Computed values

GaAl$_5$As$_6$ [C2/m, no. 12] | LDA (remark: doubtful: it includes the strain energy of another functional's geometry) | energy of formation -0.25 eV per atom
Ga$_3$P$_2$Sb [Imm2, no. 44] | PBE | energy of formation -0.29 eV per atom
Ga5N2P2As [R3m] | LDA | energy of formation -0.25 eV per atom
ScInGa$_2$O$_6$ [R3, no. 146] | PBEsol | energy of formation -2.27 eV per atom
ordered Ta$_{1.5}$Nb$_{1.5}$Sn [Pmm2, no. 25] | PBEsol | energy of formation -0.15 eV per atom
K4NaAgCl6 [Cmmm] | PBE+D3 (remark: doubtful: it includes the strain energy of another functional's geometry) | energy of formation -1.81 eV per atom
ZrTe$_5$ [Cmcm, no. 63] | LDA | energy of formation -0.50 eV per atom
GaAlAs2 [Pmc21] | PBEsol | energy of formation -0.36 eV per atom
ordered Al$_{1.5}$In$_{0.5}$O$_3$ [Cm, no. 8] | SevenNet-l3i5 (machine-learned potential) | energy of formation -2.60 eV per atom
PdCdHgAl [Pm, no. 6] | MACE-MPA-0 (machine-learned potential) | energy of formation -0.23 eV per atom
HgIn2Te4 [I-42m] | SCAN | energy of formation -0.34 eV per atom
Zn3SSe2 [Cmc21] | PBEsol | energy of formation -0.71 eV per atom